Computed values

At the DFT (PBEsol) level, Mn substituting for Hf in cubic Hf3N4 [I-43d] (16.7% Mn) shows an a-axis lattice constant of 6.688 Å, a mean dopant-site bond length (CN = 8) of 2.291 Å and a volume change per atom of 1.221 %.
According to r2SCAN meta-GGA, CoNiAs [Pnma] has an a-axis lattice constant of 6.064 Å, a unit-cell parameter b of 3.494 Å, a unit cell dimension c of 6.785 Å, a mass per unit volume of 8.897 g cm⁻³, a mean nearest-neighbor separation of 2.263 Å and a shortest interatomic distance d_min of 2.211 Å.
According to r2SCAN meta-GGA, titanium at the scandium position (Ti_Sc) (site 1 of 3) in rhombohedral Sc3MnS6 [R3, No. 146] (1/9 substitution) has an a-axis lattice constant of 6.345 Å, a unit cell dimension c of 17.40 Å, a mean dopant-site bond length (CN = 6) of 2.457 Å and a volume change per atom of -0.697 %.
At the r2SCAN meta-GGA level, strontium at the yttrium position (Sr_Y) in monoclinic YCuSe2 [P21/c, No. 14] (1/8 substitution) shows an a-axis lattice constant of 6.659 Å, a unit-cell parameter b of 7.313 Å, a unit cell dimension c of 7.126 Å, a mean dopant-site bond length (CN = 11) of 3.222 Å and a volume change per atom of 1.925 %.